When Ba3SrS4 (Cmmm) is calculated with DFT-HSE06, the high-frequency dielectric constant is 4.28, the refractive index (RI) is 2.07, the Δn is 0.001, the below-bandgap Fresnel reflectance is 0.121 and the electronic contribution to the polarizability is 31.2 Å³ per formula unit.
We ran HSE06+SOC on CB electrons in Ga3CuP2Se2 (P-4m2) and found that its thermoelectric power at 600 K and a carrier density of 1e+18 cm⁻³ is -439 uV/K, its thermoelectric power at 600 K and a carrier density of 1e+19 cm⁻³ is -260 uV/K and its thermoelectric power at 600 K and a carrier density of 1e+20 cm⁻³ is -128 uV/K.
We ran r2SCAN+SOC on CB electrons in diindium tritelluride (Imm2) (remark: The undoped crystal's own electrons and holes change the coefficient by 10 μV/K or more up to 10¹⁹ per cm³ at 900 K, and the second set's often at heavier doping and lower temperature too. Those values hang on the gap, and on giving electrons and holes the same relaxation time. r2SCAN usually makes a gap too narrow. HSE06 gives these bands a gap of 0.86 eV) and found that its thermoelectric power at 900 K and a carrier density of 1e+18 cm⁻³ is -318 uV/K, its thermoelectric power at 900 K and a carrier density of 1e+19 cm⁻³ is -365 uV/K, its thermoelectric power at 900 K and a carrier density of 1e+20 cm⁻³ is -235 uV/K and its thermoelectric power at 900 K and a carrier density of 1e+21 cm⁻³ is -108 uV/K.
When sibirskite (CaBO3H) (at 600 K) is calculated with DFT-r2SCAN, the κ_ph ∥ a is 2.8 W/m·K, the lattice thermal conductivity along the b axis is 2.7 W/m·K and the κ_lat (c axis) is 2.4 W/m·K.
We ran r2SCAN+SOC on CB electrons in NbAgCs2S4 (Fddd) and found that its thermoelectric power at 300 K and a carrier density of 1e+18 cm⁻³ is -688 uV/K, its thermoelectric power at 300 K and a carrier density of 1e+19 cm⁻³ is -490 uV/K, its thermoelectric power at 300 K and a carrier density of 1e+20 cm⁻³ is -292 uV/K and its thermoelectric power at 300 K and a carrier density of 1e+21 cm⁻³ is -110 uV/K.
When LaCrIrO6 (P-31c) (at 300 K) is calculated with r2SCAN+U, the lattice thermal conductivity (k_L) is 4.5 W/m·K, the isotope-pure lattice thermal conductivity (LTC) is 4.5 W/m·K, the phonon thermal conductivity for a grain size of 100 nm is 3.5 W/m·K, the lattice thermal diffusivity is 1.9 mm²/s, the C_V/V is 2.42 MJ/(m³ K) and the anharmonic linewidth/frequency (heat-capacity-weighted, %) is 1.4.
We ran DFT-r2SCAN on caesium metavanadate (Pbcm) and found that its formation energy relative to the convex hull is 0.0 meV per atom, its cohesive energy (E_coh) is 5.33 eV atom⁻¹ and its calculated density is 3.96 g/cm^3.
We ran r2SCAN+SOC on free holes in Zn2CdMg2S5 (I-4m2) and found that its maximum power factor divided by relaxation time at 300 K is 12 ×10¹⁰ W/(m K² s), its maximum power factor divided by relaxation time at 600 K is 31 ×10¹⁰ W/(m K² s) and its maximum power factor divided by relaxation time at 900 K is 51 ×10¹⁰ W/(m K² s).
When SnFe2LaO6 (P1) is calculated with r2SCAN+U, the highest lattice vibrational frequency is 633 cm^-1, the highest zone-centre LO frequency is 627 cm^-1, the average phonon wavenumber is 324 cm^-1, the T_D derived from the average phonon frequency is 621 K, the max. phononic bandgap width is 0 cm^-1 and the zero-point energy is 60.2 meV per atom.
We ran r2SCAN+rVV10 on GaYBa2S5 (P-1) and found that its calculated lowest direct bandgap is 2.63 eV.
When Er3O2F5 (Pnma) is calculated with DFT-r2SCAN, the Fröhlich coupling constant α for electrons is 3.22, the e⁻ polaron binding energy is 174 meV, the polaronic electron mass is 1.1 mₑ, the Fröhlich α (holes) is 9.19 and the average ħω_LO is 52 meV.
We ran r2SCAN+rVV10 on GaInBa2S5 (Cmc2_1) (at 300 K) and found that its frequency below which phonons contribute 50% of κ_L is 33 cm^-1 and its frequency below which phonons contribute 90% of κ_L is 144 cm^-1.
When lanthanum gallate (Imma) is calculated with DFT-r2SCAN, the formation energy per atom is -2.96 eV atom⁻¹.
When Ra2PbO4 (I4/mmm) (at 300 K) is calculated with DFT-r2SCAN, the frequency below which phonons contribute 50% of κ_L is 39 cm^-1 and the frequency below which phonons contribute 90% of κ_L is 221 cm^-1.
We ran r2SCAN+SOC on free holes in AuCaSb (P6_3/mmc) (remark: The undoped crystal's own electrons and holes change the coefficient by 10 μV/K or more up to 10²⁰ per cm³ at 300 K, up to 10²⁰ at 600 K and up to 10²⁰ at 900 K, and the second set's often at heavier doping and lower temperature too. Those values, of which some even have their sign reversed, hang on the overlap, and on giving electrons and holes the same relaxation time. r2SCAN can close a real gap) and found that its thermoelectric power at 600 K and a carrier density of 1e+18 cm⁻³ is 5 uV/K, its thermoelectric power at 600 K and a carrier density of 1e+19 cm⁻³ is 8 uV/K, its thermoelectric power at 600 K and a carrier density of 1e+20 cm⁻³ is 18 uV/K and its thermoelectric power at 600 K and a carrier density of 1e+21 cm⁻³ is 28 uV/K.
We ran HSE06+SOC on CB electrons in InScSe2 (R3m) and found that its thermoelectric power at 300 K and a carrier density of 1e+18 cm⁻³ is -513 uV/K, its thermoelectric power at 300 K and a carrier density of 1e+19 cm⁻³ is -318 uV/K, its thermoelectric power at 300 K and a carrier density of 1e+20 cm⁻³ is -141 uV/K and its thermoelectric power at 300 K and a carrier density of 1e+21 cm⁻³ is -56 uV/K.
We ran r2SCAN+U on Ca3MgFe2(CO3)6 (P-1) and found that its highest lattice vibrational frequency is 1572 cm^-1, its highest zone-centre LO frequency is 1572 cm^-1, its average phonon wavenumber is 557 cm^-1, its T_D derived from the average phonon frequency is 1068 K, its max. phononic bandgap width is 283 cm^-1 and its zero-point energy is 103.5 meV per atom.
We ran DFT-r2SCAN on Fe2SeS3 (Pm) and found that its highest lattice vibrational frequency is 447 cm^-1, its highest zone-centre LO frequency is 447 cm^-1, its average phonon wavenumber is 293 cm^-1, its T_D derived from the average phonon frequency is 562 K, its max. phononic bandgap width is 0 cm^-1 and its zero-point energy is 54.5 meV per atom.
When TeSe2 (P2_1) is calculated with r2SCAN+rVV10, the rms displacement of Te along the a axis at 298 K is 0.130 Å, the u_rms(Te) along b at 298 K is 0.152 Å, the square root of the c-axis mean-square displacement (MSD) of Te at 298 K is 0.152 Å, the rms displacement of Se along the a axis at 298 K is 0.134 Å, the u_rms(Se) along b at 298 K is 0.160 Å and the square root of the c-axis mean-square displacement (MSD) of Se at 298 K is 0.169 Å.
When VMn2S6 (C2/m) (at 300 K) is calculated with r2SCAN+rVV10, the median free path of the heat carriers is 51 nm, the thermal-conductivity-weighted median phonon group velocity is 2.9 km/s and the median lifetime of heat-carrying phonons is 17 ps.
We ran r2SCAN and r2SCAN+rVV10 on ThBa2S6 (P4_2/nmc) and found that its high-frequency dielectric constant is 5.40, its ionic dielectric constant ε_ion is 7.57, its refractive index (RI) is 2.32, its Δn is 0.127, its below-bandgap Fresnel reflectance is 0.159 and its electronic contribution to the polarizability is 34.4 Å³ per formula unit.
We ran PBEsol+U on AgZn(SO4)2 (C2/m) and found that its high-frequency dielectric constant is 6.21, its ionic dielectric constant ε_ion is 5.62, its refractive index (RI) is 2.49, its Δn is 0.955, its below-bandgap Fresnel reflectance is 0.183 and its electronic contribution to the polarizability is 22.6 Å³ per formula unit.
We ran r2SCAN+rVV10 on VPbO3Cl (Pnma) (at 300 K) and found that its cubic anharmonic force as a percentage of the harmonic force at classical thermal displacements is 14, its four-phonon percentage of the total scattering rate of heat-carrying phonons is 13 and its wave-like tunneling share of κ_L in percent is 15.
When free holes in Bi2TmO4I (P4/mmm) is calculated with r2SCAN+SOC, the thermoelectric power at 900 K and a carrier density of 1e+18 cm⁻³ is 724 uV/K, the thermoelectric power at 900 K and a carrier density of 1e+19 cm⁻³ is 526 uV/K, the thermoelectric power at 900 K and a carrier density of 1e+20 cm⁻³ is 329 uV/K and the thermoelectric power at 900 K and a carrier density of 1e+21 cm⁻³ is 144 uV/K.
When free holes in germanium (P4_32_12) is calculated with r2SCAN+SOC (remark: The undoped crystal's own electrons and holes change the coefficient by 10 μV/K or more up to 10¹⁸ per cm³ at 600 K and up to 10¹⁹ at 900 K, and the second set's often at heavier doping and lower temperature too. Those values hang on the gap, and on giving electrons and holes the same relaxation time. r2SCAN usually makes a gap too narrow. HSE06 gives these bands a gap of 0.93 eV), the thermoelectric power at 900 K and a carrier density of 1e+18 cm⁻³ is 8 uV/K, the thermoelectric power at 900 K and a carrier density of 1e+19 cm⁻³ is 459 uV/K, the thermoelectric power at 900 K and a carrier density of 1e+20 cm⁻³ is 305 uV/K and the thermoelectric power at 900 K and a carrier density of 1e+21 cm⁻³ is 132 uV/K.
We ran DFT-r2SCAN on SrMg2P2O8 (P-3) and found that its dimensionless Fröhlich hole–LO-phonon coupling strength is 14 and its electron Fröhlich coupling constant is 3.6.
When electrons in Sr6Y2Al4O15 (C2) is calculated with HSE06+SOC, the maximum power factor divided by relaxation time at 300 K is 2.7 ×10¹⁰ W/(m K² s), the maximum power factor divided by relaxation time at 600 K is 7.4 ×10¹⁰ W/(m K² s) and the maximum power factor divided by relaxation time at 900 K is 13 ×10¹⁰ W/(m K² s).
When GaSiSe (R-3m) (at 600 K) is calculated with r2SCAN+rVV10, the frequency below which phonons contribute 50% of κ_L is 63 cm^-1 and the frequency below which phonons contribute 90% of κ_L is 161 cm^-1.
We ran DFT-r2SCAN on ZnSrOSe (P6_3mc) (remark: without LO-TO splitting) and found that its highest-frequency Γ mode without LO–TO splitting is 604 cm^-1.
We ran DFT-r2SCAN on V3O10As (P-4m2) and found that its ordinary index of refraction n_o (E ⊥ c) is 2.392 and its refractive index n_c (E ∥ c) is 1.821.
When TiP2Se6 (R3) (at 300 K) is calculated with r2SCAN+rVV10, the cubic anharmonic force as a percentage of the harmonic force at classical thermal displacements is 17, the four-phonon percentage of the total scattering rate of heat-carrying phonons is 6 and the wave-like tunneling share of κ_L in percent is 1.
When MoCoSr2O6 (C2/m) is calculated with r2SCAN+U, the linear strain along a (%) per 1% increase in volume is 0.35, the percent change in lattice parameter b per 1% change in volume is 0.35 and the percent change in lattice parameter c per 1% change in volume is 0.28.